DFT results

ordered In0.6Al0.4P0.8Sb0.2 (Imm2, #44) ([100] axis strained by +1.6%, remaining dimensions unchanged) was studied in DD-r2SCANH, where its theoretical Eg equals 1.46 eV.
TlRbCs2Cl4 (I4/mmm, #139) was studied in DFT-PBEsol, where its theoretical Eg equals 3.85 eV.
ordered Sn0.4Si0.6 (Imm2, #44) was studied in hybrid DFT (HSE06) (remark: doubtful), where its theoretical Eg equals 0.21 eV.
Within HISS, ordered CaSn0.5Si0.5As2 (I-4, #82) is found to have a theoretical Eg of 2.05 eV.